DFT results

Formula	Space group	Functional	Result
orthorhombic Rb2GaO2F	No. 33	r2SCAN meta-GGA	volume 19.7 Å³ per atom
tetragonal AlP	No. 129	G0W0@r²SCAN	calculated Eg^dir (G0W0+SOC) 1.79 eV; calculated direct QP gap minus fundamental QP gap (G_0W_0, SOC included) 0.15 eV